Compound	Symmetry	Case	Method	Result
(11$\bar{2}$0)-oriented trigonal Al$_{2}$BAs$_{3}$ surface	No. 156	3.8 Å thick	HSE06	calculated VBM–CBM gap 2.31 eV
Zn4S2SeTe	Cm	(010) surface, 6.1 Å film	HSE06@PBE	calculated minimum direct band gap 2.978 eV
orthorhombic Mg$_{2}$HgZnO$_{4}$	No. 38	-	PBE	calculated VBM–CBM gap 0.69 eV
Ta2O5	Cmmm	(010) surface, 6.6 Å film	PBE	ionisation energy 5.61 eV